Calculated properties

Calculations on the AlGaAs2(001) (P-4m2) [zincblende (100)]/BaMoO4(001) (I41/a) heterojunction with r²SCAN+rVV10 with HSE06 band edges yield a valence band discontinuity ΔEv (positive if higher in AlGaAs2) of 4.45 eV and a conduction band discontinuity ΔEc (positive if higher in AlGaAs2) of 0.677 eV.

Calculations on the K2SiF6(111) (Fm-3m)/WSe2(0001) (P63/mmc) heterojunction with r²SCAN+rVV10 with HSE06 band edges yield a valence band discontinuity ΔEv (positive if higher in K2SiF6) of -4.74 eV and a conduction band discontinuity ΔEc (positive if higher in K2SiF6) of 4.05 eV.

With r²SCAN+rVV10 with HSE06 band edges, we obtain for the CuSbS2(001) (Pnma)/SrS(100) (Fm-3m) heterojunction a valence band discontinuity ΔEv (positive if higher in CuSbS2) of 0.276 eV and a conduction band discontinuity ΔEc (positive if higher in CuSbS2) of -1.50 eV.

Calculations on the Mg3NF3(100) (Pm-3m)/Si(100) (Fd-3m) heterojunction with r²SCAN+rVV10 with HSE06 band edges yield a valence band discontinuity ΔEv (positive if higher in Mg3NF3) of -3.08 eV and a conduction band discontinuity ΔEc (positive if higher in Mg3NF3) of 1.29 eV.

With r²SCAN+rVV10 with HSE06 band edges, we obtain for P21 HfZrO4(10-2) [ferroelectric hafnia (210)] on P63mc GaN(11-20) a valence band discontinuity ΔEv (positive if higher in HfZrO4) of -1.45 eV and a conduction band discontinuity ΔEc (positive if higher in HfZrO4) of 1.07 eV.

With r²SCAN+rVV10 with HSE06 band edges, we obtain for R-3m AgScO2(0001) on P63/mmc BN(0001) a valence band discontinuity ΔEv (positive if higher in AgScO2) of 2.39 eV and a conduction band discontinuity ΔEc (positive if higher in AgScO2) of 0.397 eV.

With r²SCAN+rVV10 with HSE06 band edges, we obtain for F-43m ZnTe(110) on Pm-3m BaSnO3(110), fit 4 a valence band discontinuity ΔEv (positive if higher in ZnTe) of 2.07 eV and a conduction band discontinuity ΔEc (positive if higher in ZnTe) of 1.52 eV.

Calculations on Pm-3m BaZrO3(100) on P4/nmm BaZrN2(001) with r²SCAN+rVV10 with HSE06 band edges yield a valence band discontinuity ΔEv (positive if higher in BaZrO3) of -1.60 eV and a conduction band discontinuity ΔEc (positive if higher in BaZrO3) of 1.09 eV.

With r²SCAN+rVV10 with HSE06 band edges, we obtain for P42/mnm MgH2(100) on Fm-3m SnTe(100) a valence band discontinuity ΔEv (positive if higher in MgH2) of -3.22 eV and a conduction band discontinuity ΔEc (positive if higher in MgH2) of 1.41 eV.

Calculations on the YAlO3(100) (Pnma)/SiO2(10-10) (P3221) heterojunction, fit 2 with r²SCAN+rVV10 with HSE06 band edges yield a valence band discontinuity ΔEv (positive if higher in YAlO3) of 1.42 eV and a conduction band discontinuity ΔEc (positive if higher in YAlO3) of 0.908 eV.

Calculations on the InGaN2(100) (Pmc21) [wurtzite (11-20)]/InGa3N4(010) (Cm) [wurtzite (11-20)] heterojunction with r²SCAN+rVV10 with HSE06 band edges yield a valence band discontinuity ΔEv (positive if higher in InGaN2) of 0.0867 eV and a conduction band discontinuity ΔEc (positive if higher in InGaN2) of -0.506 eV.

Calculations on R-3m RbLaSe2(0001) on P63/mmc BN(0001) with r²SCAN+rVV10 with HSE06 band edges yield a valence band discontinuity ΔEv (positive if higher in RbLaSe2) of 4.22 eV and a conduction band discontinuity ΔEc (positive if higher in RbLaSe2) of 1.57 eV.

With r²SCAN+rVV10 with HSE06 band edges, we obtain for the Ca3AsN(110) (Pnma)/WSe2(0001) (P63/mmc) heterojunction a valence band discontinuity ΔEv (positive if higher in Ca3AsN) of 1.07 eV and a conduction band discontinuity ΔEc (positive if higher in Ca3AsN) of 1.29 eV.

With r²SCAN+rVV10 with HSE06 band edges, we obtain for R-3 ZnPtF6(01-12) on P63/mmc MoS2(0001) a valence band discontinuity ΔEv (positive if higher in ZnPtF6) of -3.49 eV and a conduction band discontinuity ΔEc (positive if higher in ZnPtF6) of -0.668 eV.

Calculations on P-43m Cu3NbS4(110) on I-42d CuGaS2(110) with r²SCAN+rVV10 with HSE06 band edges yield a valence band discontinuity ΔEv (positive if higher in Cu3NbS4) of -0.0229 eV and a conduction band discontinuity ΔEc (positive if higher in Cu3NbS4) of 0.372 eV.

With r²SCAN+rVV10 with HSE06 band edges, we obtain for the BaSi2O5(100) (Pnma)/WSe2(0001) (P63/mmc) heterojunction a valence band discontinuity ΔEv (positive if higher in BaSi2O5) of -0.910 eV and a conduction band discontinuity ΔEc (positive if higher in BaSi2O5) of 4.36 eV.

With r²SCAN+rVV10 with HSE06 band edges, we obtain for the ZnAl2O4(110) (Fd-3m)/CoAl2O4(110) (Fd-3m) heterojunction a valence band discontinuity ΔEv (positive if higher in ZnAl2O4) of -1.29 eV and a conduction band discontinuity ΔEc (positive if higher in ZnAl2O4) of -0.342 eV.

Calculations on the MgGeAs2(110) (I-42d)/LaOF(100) (P4/nmm) heterojunction with r²SCAN+rVV10 with HSE06 band edges yield a valence band discontinuity ΔEv (positive if higher in MgGeAs2) of 3.01 eV and a conduction band discontinuity ΔEc (positive if higher in MgGeAs2) of -1.87 eV.

With r²SCAN+rVV10 with HSE06 band edges, we obtain for Pnma CaTiO3(001) on F-43m AlP(110) a valence band discontinuity ΔEv (positive if higher in CaTiO3) of -3.28 eV and a conduction band discontinuity ΔEc (positive if higher in CaTiO3) of -1.62 eV.

With r²SCAN+rVV10 with HSE06 band edges, we obtain for the Bi2Te2Se(0001) (R-3m)/HfSe2(0001) (P-3m1) heterojunction a valence band discontinuity ΔEv (positive if higher in Bi2Te2Se) of 0.387 eV and a conduction band discontinuity ΔEc (positive if higher in Bi2Te2Se) of -0.315 eV.

With r²SCAN+rVV10 with HSE06 band edges, we obtain for P21/m HfS3(001) on F-43m GaSb(110) a valence band discontinuity ΔEv (positive if higher in HfS3) of -1.74 eV and a conduction band discontinuity ΔEc (positive if higher in HfS3) of -0.421 eV.

Calculations on the HfO2(10-1) (P21/c)/NaHF2(01-12) (R-3m) heterojunction with r²SCAN+rVV10 with HSE06 band edges yield a valence band discontinuity ΔEv (positive if higher in HfO2) of 3.62 eV and a conduction band discontinuity ΔEc (positive if higher in HfO2) of -0.124 eV.

With r²SCAN+rVV10 with HSE06 band edges, we obtain for the ZrSe3(101) (P21/m)/Cs2Se3(010) (Cmc21) heterojunction a valence band discontinuity ΔEv (positive if higher in ZrSe3) of -0.260 eV and a conduction band discontinuity ΔEc (positive if higher in ZrSe3) of -0.952 eV.

With r²SCAN+rVV10 with HSE06 band edges, we obtain for R-3 ZnSnF6(01-12) on P42/mnm SnO2(100), fit 2 a valence band discontinuity ΔEv (positive if higher in ZnSnF6) of -1.02 eV and a conduction band discontinuity ΔEc (positive if higher in ZnSnF6) of 2.45 eV.